formula & space group & case & functional & result \\
\hline
Hf3TiC4 & Cmmm, #65 & - & LAK & DOS near EF (about ±0.2 eV) 0.115 states/eV per atom \\
TaWSe2Te2 & P-6m2, #187 & - & LDA & DOS near EF (about ±0.2 eV) 0.829 states/eV per atom \\
Th & Fm-3m & started as fcc & r2SCAN+rVV10 & DOS near EF (about ±0.2 eV) 1.220 states/eV per atom; avg. Fermi velocity vF 6.762 10⁵ m/s \\
Pd2Si & P-62m & +1.2% uniaxial strain along [1-100] & r2SCAN & DOS near EF (about ±0.2 eV) 0.202 states/eV per atom; energy relative to the unstrained structure 0.582 meV atom⁻¹; uniaxial stress σ (positive in tension) 1.133 GPa \\
IrPtAl2 & P4/mmm, #123 & +3% biaxial strain in the (001) plane, other dimensions held & WC & DOS near EF (about ±0.2 eV) 0.279 states/eV per atom; avg. Fermi velocity vF 7.524 10⁵ m/s \\
HfZr3Si4 & Pmmm & - & PBE & DOS near EF (about ±0.2 eV) 0.458 states/eV per atom \\
GeTiCSn & Pmm2, #25 & +1% biaxial strain in the (001) plane, other dimensions held & LDA & DOS near EF (about ±0.2 eV) 0.644 states/eV per atom \\
WReTe4 & Cm, #8 & at 3 GPa & PBE+D3(BJ) & DOS near EF (about ±0.2 eV) 0.414 states/eV per atom \\
Ir2PtNiSi4 & Pm, #6 & -3% biaxial strain in the (100) plane, other dimensions held & rSCAN & DOS near EF (about ±0.2 eV) 0.229 states/eV per atom \\
SrZn2Ge2 & I4/mmm, #139 & -2% uniaxial strain along [100] & r2SCAN & DOS near EF (about ±0.2 eV) 0.191 states/eV per atom; energy relative to the unstrained structure 2.649 meV atom⁻¹; uniaxial stress σ (positive in tension) -2.096 GPa \\
Sn3Ge2Si & P3m1, #156 & - & PBEsol & DOS near EF (about ±0.2 eV) 0.152 states/eV per atom \\
NiAl2 & I4/mmm, #139 & +0.5% biaxial strain in the (001) plane & PBEsol & DOS near EF (about ±0.2 eV) 0.261 states/eV per atom; avg. Fermi velocity vF 8.033 10⁵ m/s; energy relative to the unstrained structure 0.228 meV atom⁻¹; mean in-plane stress σ∥ (positive = tensile) 0.739 GPa \\